Calculated properties

| Formula | Symmetry | Method | Result |
|---|---|---|---|
| Zr$_2$Ti$_5$NbCo$_2$ | P4/mbm | DFT-r2SCAN | quadrupole coupling size (Nb) 63.9 MHz; highest NQR line (Nb) 10.6 MHz; field gradient Vzz (Co) 6.66 ×10²¹ V/m²; field gradient's asymmetry (Co) 0.29; quadrupole coupling size (Co) 67.7 MHz; highest NQR line (Co) 14.4 MHz |
| Pt$_2$InGe$_2$ | C2/m | DFT-r2SCAN | absorption of a small sphere in water (400 to 700 nm) 12 μm²/μm³; absorption of a small sphere in water (700 to 1350 nm) 5.4 μm²/μm³ |